DFT results

According to transition-state theory on rev-vdW-DF2//r²SCAN+rVV10, the reaction O-TaCl2(OH)2* + H2O → O-TaCl(OH)3* + HCl (co-reactant's ligand exchange; following O-H* + TaCl5 → O-TaCl4* + HCl and then O-TaCl4* + H2O → O-TaCl3(OH)* + HCl and then O-TaCl3(OH)* + H2O → O-TaCl2(OH)2* + HCl; the grafted Ta is bonded to one O and one OH of the surface) on α-cristobalite SiO₂(101) with a single-silanol density of 4.9 nm⁻² (simulation box cross-sectional area: 1.63 nm2) (remark: r2SCAN+rVV10 missed its lab check on barriers; the products lie above the transition state; the saddle may be that of another motion) has a log10 of the rate constant of crossing the barrier in s⁻¹ (from the adsorbed state, 300 °C) of 6.7 and a log10 of the rate constant of crossing the barrier in s⁻¹ (from the adsorbed state, 400 °C) of 7.6.

According to transition-state theory on r²SCAN+rVV10, the reaction C2H5* + H* → C2H6(g) (recombinative desorption) at two bonded surface atoms (In-C2H5 and N-H) on otherwise clean InN(10-10) (1.61 nm² cell) (remark: this method missed its lab check on barriers) has a log10 of the rate constant of crossing the barrier in s⁻¹ (400 °C) of -3.7, a log10 of the rate constant of crossing the barrier in s⁻¹ (550 °C) of -0.6 and a log10 of the rate constant of crossing the barrier in s⁻¹ (700 °C) of 1.6.

At the transition-state theory on RPBE//r²SCAN+rVV10 level, the reaction SbH* → Sb* + H* (decomposition of an adsorbed fragment; the group's H moves to a surface Ge atom that is two bonds from its site) bridging the two atoms of one dimer (Ge and Ge) on Ge(001)-(2×1) with no spectator adsorbates around the reaction site (slab model with a 2.56 nm² lateral cell) (remark: r2SCAN+rVV10 missed its lab check on barriers) shows a log10 of the rate constant of crossing the barrier in s⁻¹ (300 °C) of 6.1, a log10 of the rate constant of crossing the barrier in s⁻¹ (400 °C) of 7.1 and a log10 of the rate constant of crossing the barrier in s⁻¹ (500 °C) of 7.8.

At the transition-state theory on r²SCAN+rVV10 level, the etch step (*N)3SiF + HF(g) + NH3(g) → (*N)2SiF2 + *NH + NH3(g) (HF breaking the Si-N back bond, with NH3 as the proton's relay) on β-Si3N4(10-10) with 4.5 NH2 and 4.5 NH per nm² (1.32 nm² cell) (remark: this method missed its lab check on barriers) shows a log10 of the rate constant of crossing the barrier in s⁻¹ (from the adsorbed state, 25 °C) of -8.4, a log10 of the rate constant of crossing the barrier in s⁻¹ (from the adsorbed state, 250 °C) of 0.3 and a log10 of the rate constant of crossing the barrier in s⁻¹ (from the adsorbed state, 600 °C) of 5.0.